amorphous gallium zinc oxide with an atomic Ga:Zn ratio of 2:1, O atom (bonded to 2 Ga and 1 Zn; 3.82 Å from the defect) at an O vacancy holding two H (charge +2; as one H on metal and a hydroxyl; the missing O was bonded to 2 Ga and 1 Zn; nearest metals Ga at 1.7 Å, Zn at 2.0 Å, Ga at 2.5 Å, Zn at 2.9 Å and Ga at 3.1 Å)
functional: LAK on r2SCAN geometries
remark: such values missed their lab check; a learned potential made the glass; includes a lasting rearrangement of the glass
C_Q(¹⁷O): 3.24 MHz

amorphous In-Ga oxide (In:Ga = 1:5), O atom (bonded to 3 Ga at 1.88 to 1.98 Å), defect-free, quenched sample 7
functional: LAK on r2SCAN geometries
remark: such values missed their lab check; a learned potential made the glass
C_Q(¹⁷O): 3.79 MHz